Simulation summary

compound	space group	system	method	remark	surface energy σ [J m-2]
In₃Ir₂Sc₃	P6̄2m	(101̄0)-oriented surface, t_film = 19.2 Å	BEEF-vdW	doubtful: it includes the strain energy of another functional's geometry	1.44
TaWCo4	P63mc	(10-10) surface, 8.1 Å film	PET-OMat-S (machine-learned potential)	-	2.68
SnY₂C	R3̄m	(112̄0)-oriented surface, t_film = 3.6 Å	PET-OMat-S (machine-learned potential)	-	0.93
Y₂CaAs₂	P4/mbm	(100)-oriented surface, t_film = 11.6 Å	r2SCAN+SOC	doubtful: it includes the strain energy of another functional's geometry	1.40
CuPd₂Zr	Pmmn	(100)-oriented surface, t_film = 4.6 Å	rev-vdW-DF2	doubtful: it includes the strain energy of another functional's geometry	1.68
NiCu₂O₃	Pmmn	(100)-oriented surface, t_film = 7.9 Å	DFT-r2SCAN	not the ground state	0.83
HfSb₂	I4/mcm	(101)-oriented surface, t_film = 6.8 Å	optB88-vdW	doubtful: it includes the strain energy of another functional's geometry	0.88
MnTiSb	P4/nmm	(001)-oriented surface, t_film = 12.1 Å	r2SCAN+rVV10	doubtful: it includes the strain energy of another functional's geometry	0.83
HfNb2WN4	P-6m2	(11-20) surface, 4.5 Å film	PET-OMat-S (machine-learned potential)	-	1.86
WLiRbO₄	I4̄	(100)-oriented surface, t_film = 11.5 Å	DFT-PBEsol	-	0.26
ZnCaBaAs₂	Cmc2₁	(110)-oriented surface, t_film = 12.5 Å	DFT-r2SCAN	doubtful: it includes the strain energy of another functional's geometry	0.91
TaMg₂N₃	C2/m	(010)-oriented surface, t_film = 4.6 Å	DFT-r2SCAN	-	3.76
CdMgS₂	Pmmn	(010)-oriented surface, t_film = 13.2 Å	DFT-r2SCAN	-	0.45
Ni₂LaMgP₂	P3̄m1	(112̄0)-oriented surface, t_film = 7.9 Å	r2SCAN+rVV10	-	1.39
Au₃Ba₂	R3̄m	(101̄1)-oriented surface, t_film = 12.2 Å	HSEsol	doubtful: it includes the strain energy of another functional's geometry	0.67
SnNiCuAg	P2₁/m	(010)-oriented surface, t_film = 8.6 Å	DFT (LDA)	doubtful: it includes the strain energy of another functional's geometry	1.44